## Cu₃Al₂GaO₆ (C2/m, no. 12)
LDA results
CuGaO₂–CuAlO₂ mixing energy (R3̄m endmembers as reference): 5.668 meV per atom

## RuCoSi₂ (P4/mmm, no. 123), at the lattice parameters of RuCoAl₂
PBEsol results
B0: 176 GPa